With rev-vdW-DF2, we obtain for the band of the Hf-O stretch of OH bonded to Hf (mixed with the bend of OH bonded to Hf; the lower in wavenumber of 2 such; 2 modes per cell) at the reacting site before the step Hf-O-H* + ZrCl4 → Hf-O-ZrCl3* + HCl (earlier: HfCl4 binds at O-H and loses Cl as HCl, then H2O replaces the grafted group's Cl with OH, releasing HCl (three times)) on SiO₂(101) (α-cristobalite, 4.9 single silanols/nm²) (1.6 nm² per periodic cell) (remark: such values missed their lab check in r2SCAN+rVV10) an intensity-weighted centroid of the harmonic frequencies of 531 cm-1.